Calculated properties

We ran DFT-r2SCAN on neutral V_In in Mg3Au2In in Pmc21 (24-site supercell, all Δμ = 0 relative to the elemental phases) and found that its formation energy is 0.73 eV.
We ran DFT-PBEsol on Bi substituting for Si (site 2 of 2) in Co6Hf2ZrSi6 in Fmmm (1 in 18) (remark: doubtful: two programs disagree under PBEsol) and found that its substitution energy is 4.14 eV.
We ran MACE-MPA-0 (machine-learned potential) on MgZnCdSe2Te in Cmc21 and found that its shear modulus (Hill average) is 17.89 GPa, its Young's modulus (Hill average) is 47.24 GPa, its highest zone-centre vibration of the computed cell is 277.4 cm⁻¹, its energy of mixing from MgZn2Se2Te and MgCd2Se2Te in the Cmc21 structure is -9.120 meV/atom, its Poisson's ratio (Hill average) is 0.320 and its longitudinal speed of sound in a polycrystal is 3.814 km/s.
We ran DFT-r2SCAN on ordered Hf0.5Ti0.5Ni in P21/m and found that its volume is 14.8 Å³/atom.